Simulation summary

HSE06 (partly with r2SCAN force constants) + T-matrix and Boltzmann transport predicts that a cadmium-on-carbon substitution (Cd(C)) in 4H-SiC (4H phase, C h-site, charge q = 0, 2 unpaired spins, defect density 1e20 cm⁻³, 300 K, BTE-RTA) (remark: the same calculation in r2SCAN missed its lab check; leaves out scattering by the defect's spin or reorientation; from a small supercell, whose images affect the defect strongly) has a phonon frequency (below which 50% of the heat is carried) of 3.9 THz and a phonon mean free path (below which 50% of the heat is carried) of 230 nm.
PBEsol (partly with r2SCAN force constants) + T-matrix and Boltzmann transport predicts that a sulfur-on-antimony substitution (S(Sb)) in B3 AlSb (charge state +1, free-carrier scattering neglected, defect concentration 1 × 10²⁰ cm⁻³, T = 300 K, RTA) (remark: the same calculation in r2SCAN missed its lab check on dopants that give free carriers; the defect's scattering is probably a little low) has a phonon frequency (below which 50% of the heat is carried) of 1.1 THz and a phonon mean free path (below which 50% of the heat is carried) of 670 nm.
HSE06 (partly with r2SCAN force constants) + T-matrix and Boltzmann transport predicts that a lanthanum-on-indium substitution (La(In)) in zinc-blende InAs (charge state 0, defect concentration 1×10²⁰ cm⁻³, T = 300 K, within the RTA) (remark: the same calculation in r2SCAN missed its lab check; from a small supercell, whose images affect the defect strongly) has a phonon frequency (below which 50% of the heat is carried) of 1.3 THz and a phonon mean free path (below which 50% of the heat is carried) of 120 nm.
r2SCAN + T-matrix and Boltzmann transport gives an iridium-on-indium substitution (Ir(In)) in ZnInGaO4 (space group No. 160) (single-mode relaxation time approximation, ordered lattice, neutral defects, n_def = 1e20 cm⁻³, T = 300 K) (remark: this method missed its lab check; the real, disordered material conducts heat much less well) a phonon frequency (below which 50% of the heat is carried) of 1.7 THz and a phonon mean free path (below which 50% of the heat is carried) of 160 nm.
PBEsol (partly with r2SCAN force constants) + T-matrix and Boltzmann transport gives interstitial Au in wurtzite AlN (space group P63mc) (charge +1, no free-carrier scattering, 1e20 defects/cm³, 300 K, relaxation-time approximation) (remark: the same calculation in r2SCAN missed its lab check on dopants that give free carriers; the defect's scattering is probably a little low; rough, as an atom is too loosely held to be harmonic) a phonon frequency (below which 50% of the heat is carried) of 6.5 THz and a phonon mean free path (below which 50% of the heat is carried) of 38 nm.
r2SCAN + T-matrix and Boltzmann transport gives Hf on Ga's site in zinc-blende GaAs (space group F-43m) (neutral, 1 unpaired electron, 1e20 defects/cm³, 300 K, relaxation-time approximation) (remark: this method missed its lab check; leaves out scattering by the defect's spin or reorientation; the force constants are rough; sensitive to a small gap between the defect's levels) a phonon frequency (below which 50% of the heat is carried) of 1.9 THz and a phonon mean free path (below which 50% of the heat is carried) of 90 nm.